Simulation summary

crystal, symmetry, case, functional, remark, maximum zone-center phonon frequency (no LO-TO splitting) [cm^-1]
In4GaP3Bi2, Imm2, -, r2SCAN meta-GGA, without LO-TO splitting, 303
strontium nickel phosphide (Sr2NiP), Amm2, -, SevenNet-0 (machine-learned potential), without LO-TO splitting, 262
RuCo3Al4 intermetallic, P4/mmm, -, HISS, without LO-TO splitting, 470
rhenium niobium boride (ReNbB2), Amm2, -, PET-OMat-S (machine-learned potential), without LO-TO splitting, 701
indium gold antimonide (InAu2Sb), R-3m, +0.8% uniaxial strain along [1-100], DFT (PBEsol), without LO-TO splitting, 125
lead silicide (Pb7Si), P-43m, -, PET-OMat-S (machine-learned potential), without LO-TO splitting, 246
NiCu2In4 intermetallic, R-3m, "+3% biaxial strain in the (0001) plane, other dimensions held", PET-MAD-S 1.6 (machine-learned potential), without LO-TO splitting, 216
ordered Sn0.6Si0.3Ge0.1, R3m, at 4.5 GPa, r2SCAN meta-GGA, without LO-TO splitting, 391
HfRhPtAl, I-4m2, -, DFT (PBEsol), without LO-TO splitting, 299
GaClBrI, P21/m, -, rVV10, without LO-TO splitting, 369
BaRuRhP2, I-4m2, -, r2SCAN meta-GGA, without LO-TO splitting, 404
FrK3Br4, Cmmm, on the lattice of FrRb3Br4, PET-MAD-S 1.6 (machine-learned potential), without LO-TO splitting, 118
ordered Ga0.625Al0.375Sb0.5As0.5, Amm2, +1.5% uniaxial strain along [100], DFT (PBEsol), without LO-TO splitting, 337
Au2ZnSnS4, I-42m, -, r2SCAN meta-GGA, without LO-TO splitting, 323
W2MoGeC4, P3m1, +1% biaxial strain in the (11-20) plane, PET-OMat-S (machine-learned potential), without LO-TO splitting, 660
ordered Ga0.25Al0.75P0.25As0.75, Pm, -, PET-OMAD-S (machine-learned potential), without LO-TO splitting, 405